formula, symmetry, case, functional, result
Ca3Cd2O5, R-3m, -, hybrid DFT (HSE06), theoretical minimum direct band gap 3.71 eV
orthorhombic Au1 Ca1, Pnma, -, DFT (r2SCAN), density 7.84 g/cm^3; energy above the convex hull of competing phases -45 meV/atom; E_coh 3.60 eV/atom; total DOS at the Fermi energy 0.48 per eV per atom
monoclinic Ag2 Cs1 S1 Se3 V1, C2, -, DFT (r2SCAN), cell volume per atom 28.5 Å³/atom
tetragonal Cd3 Hg1 Li4 S6, P4₂cm, -, hybrid DFT (HSE06), theoretical minimum direct band gap 2.43 eV; theoretical band gap with SOC 2.42 eV
orthorhombic Al1 B4 Nd1, Cmmm, -, DFT (r2SCAN), ΔH_f -0.45 eV/atom
cubic Ba1 Na1 O6 Sc1 W1, F4̄3m, -, hybrid DFT (HSE06), cell volume per atom 13.0 Å³/atom
K2PbSnCl6, P21/c, (210) surface, r2SCAN+rVV10, E_surf 0.27 J/m^2
VSbO5, P21/c, -, r2SCAN+rVV10, ΔH_f -1.98 eV/atom